First-principles data

| compound | system | method | remark | intrinsic coercive field from the path's steepest slope (forward) [MV/cm] | intrinsic coercive field from the path's steepest slope (backward) [MV/cm] |
|---|---|---|---|---|---|
| polar orthorhombic (Pca21) HfO2 with Ce on 12.5% of the cation sites | (111) film at -2% biaxial strain, one quasi-random Hf28Ce4O64 cell, uniform polarization reversal with oxygen crossing the cation planes, through Pbcm | DFT-LDA | the same calculation in r2SCAN+rVV10 missed its lab check; real films switch at far lower fields | 18.8 | 16.0 |
| Ce-substituted Pca2₁ Hf0.5Zr0.5O2, 12.5% of cation sites | Hf14Zr14Ce4O64 SQS (one configuration), (111) film strained biaxially by 0%, collective polarization reversal with role reversal of polar and spacer layers | DFT (PBEsol) | the same calculation in r2SCAN+rVV10 missed its lab check; real films switch at far lower fields | 10.0 | 8.6 |
| polar orthorhombic (Pca21) ZrO2 with Be on 3.12% of the cation sites and compensating vacancies on 1.56% of the O sites | (111) film at 0% biaxial strain, one quasi-random Zr31BeO63 cell, uniform polarization reversal with the polar and spacer layers swapping roles | DFT-LDA | the same calculation in r2SCAN+rVV10 missed its lab check; real films switch at far lower fields | 6.8 | 8.0 |
| polar orthorhombic (Pca21) HfO2 with Tm on 6.25% of the cation sites and compensating vacancies on 1.56% of the O sites | stress-free, one quasi-random Hf30Tm2O63 cell, uniform polarization reversal with the polar and spacer layers swapping roles | DFT (PBEsol) | the same calculation in r2SCAN+rVV10 missed its lab check; another path to the same state is lower; real films switch at far lower fields | 16.8 | 14.5 |
| calcium- and zirconium-codoped wurtzite AlN, with 8.33% and 8.33% of cation sites occupied, respectively | (0001) film, -3% biaxial strain, Al40Ca4Zr4N48 SQS cell, homogeneous polarization switching via the h-BN-like structure | r2SCAN+rVV10 | this method missed its lab check; real films switch at far lower fields | 48.8 | 46.6 |
| polar Pca2₁ HfO2 containing Sc on 6.25% of cation sites together with compensating O-site vacancies on 1.56% of O sites | (001) film, -1% biaxial strain, Hf30Sc2O63 SQS cell, homogeneous polarization switching via Pbcm with O crossing the cation planes | r2SCAN meta-GGA | the same calculation in r2SCAN+rVV10 missed its lab check; real films switch at far lower fields | 20.0 | 20.6 |
| wurtzite AlN with Zn on 16.7% of the cation sites and Zr on 16.7% of the cation sites | (0001) film at 0% biaxial strain, one quasi-random Al32Zn8Zr8N48 cell, uniform polarization reversal through the layered hexagonal structure | DFT-LDA | the same calculation in r2SCAN+rVV10 missed its lab check; real films switch at far lower fields | 25.6 | 25.4 |
| polar Pca2₁ HfO2 containing La on 6.25% of cation sites together with compensating O-site vacancies on 1.56% of O sites | Hf30La2O63 SQS (one configuration), (001) film strained biaxially by -3%, collective polarization reversal with role reversal of polar and spacer layers | r2SCAN meta-GGA | the same calculation in r2SCAN+rVV10 missed its lab check; real films switch at far lower fields | 14.7 | 7.5 |
| polar Pca2₁ ZrO2 containing Zn on 3.12% of cation sites together with compensating O-site vacancies on 1.56% of O sites | Zr31ZnO63 SQS (one configuration), (001) film strained biaxially by 0%, collective polarization reversal with role reversal of polar and spacer layers | r2SCAN meta-GGA | the same calculation in r2SCAN+rVV10 missed its lab check; real films switch at far lower fields | 8.2 | 5.7 |
| sodium- and yttrium-codoped wurtzite ZnO, with 8.33% and 8.33% of cation sites occupied, respectively | cell relaxed to zero stress, single Zn40Na4Y4O48 SQS, all units switched together via the layered hexagonal phase | DFT-LDA | the same calculation in r2SCAN+rVV10 missed its lab check; real films switch at far lower fields | 12.4 | 11.7 |
| Hf0.5Zr0.5O2:Si (polar orthorhombic, Pca2_1) with Si on 3.12% of cation sites and 3.12% of O sites vacant, the vacancies uncompensated | zero stress, single Zr16Hf15SiO62 SQS, homogeneous polarization switching via the tetragonal phase | r2SCAN meta-GGA | the same calculation in r2SCAN+rVV10 missed its lab check; real films switch at far lower fields | 8.0 | 4.5 |
| Ce-substituted Pca2₁ ZrO2, 12.5% of cation sites | (111) film, 0% biaxial strain, Zr28Ce4O64 SQS cell, homogeneous polarization switching via Pbcm with O crossing the cation planes | DFT (PBEsol) | the same calculation in r2SCAN+rVV10 missed its lab check; real films switch at far lower fields | 13.7 | 13.7 |
| HfO2:(Sr,W) in the polar Pca2₁ phase, on 6.25% and 6.25% of cation sites respectively | zero stress, single Hf28Sr2W2O64 SQS, homogeneous polarization switching via the tetragonal phase | r2SCAN meta-GGA | the same calculation in r2SCAN+rVV10 missed its lab check; real films switch at far lower fields | 6.6 | 7.5 |
| wurtzite GaN with Li on 4.17% of the cation sites and Si on 8.33% of the cation sites | stress-free, one quasi-random Ga42Si4Li2N48 cell, uniform polarization reversal through the layered hexagonal structure | r2SCAN meta-GGA | the same calculation in r2SCAN+rVV10 missed its lab check; real films switch at far lower fields | 40.8 | 42.4 |
| Ca-doped wurtzite ZnS with Ca on 4.17% of cation sites | cell relaxed to zero stress, single Zn46Ca2S48 SQS, all units switched together via the layered hexagonal phase | r2SCAN+rVV10 | this method missed its lab check; real films switch at far lower fields | 30.6 | 30.5 |
| beryllium- and germanium-codoped wurtzite GaN, with 4.17% and 4.17% of cation sites occupied, respectively | cell relaxed to zero stress, single Ga44Be2Ge2N48 SQS, all units switched together via the layered hexagonal phase | DFT (PBEsol) | the same calculation in r2SCAN+rVV10 missed its lab check; real films switch at far lower fields | 36.7 | 36.7 |
| sodium- and aluminum-codoped wurtzite ZnO, with 4.17% and 4.17% of cation sites occupied, respectively | cell relaxed to zero stress, single Zn44Na2Al2O48 SQS, all units switched together via the layered hexagonal phase | r2SCAN meta-GGA | the same calculation in r2SCAN+rVV10 missed its lab check; real films switch at far lower fields | 19.1 | 19.1 |
| HfO2:(Ba,W) in the polar Pca2₁ phase, on 6.25% and 6.25% of cation sites respectively | cell relaxed to zero stress, single Hf28Ba2W2O64 SQS, all units switched together through Pbcm, oxygen penetrating the cation planes | r2SCAN meta-GGA | the same calculation in r2SCAN+rVV10 missed its lab check; real films switch at far lower fields | 17.3 | 13.8 |
| wurtzite Al0.75Sc0.25N with Zn on 2.08% of the cation sites and Zr on 2.08% of the cation sites | stress-free, one quasi-random Al34Sc12ZrZnN48 cell, uniform polarization reversal through the layered hexagonal structure | r2SCAN+rVV10 | this method missed its lab check; real films switch at far lower fields | 16.7 | 15.7 |
| Ge-substituted Pca2₁ Hf0.75Zr0.25O2, 6.25% of cation sites | zero stress, single Hf23Zr7Ge2O64 SQS, homogeneous polarization switching via the tetragonal phase | r2SCAN+rVV10 | this method missed its lab check; real films switch at far lower fields | 9.8 | 11.3 |
| polar orthorhombic (Pca2_1) HfO2, Gd on 12.5% of cation sites, Si on 6.25% of cation sites, compensating O vacancies on 3.12% of O sites | cell relaxed to zero stress, single Hf26Gd4Si2O62 SQS, all units switched together through Pbcm, oxygen penetrating the cation planes | r2SCAN meta-GGA | the same calculation in r2SCAN+rVV10 missed its lab check; the polar phase is strongly distorted; real films switch at far lower fields | 23.6 | 31.2 |